We ran r²SCAN+rVV10+SOC on the (10-10) facet of YPt2Sn in P63/mmc (film 11.7 angstroms in thickness) and found that its vacuum work function is 3.9 eV.
When the (11-20) surface of Sr2RhGa in R3m (8.6 Å film) is calculated with r2SCAN, the vacuum work function is 2.8 eV.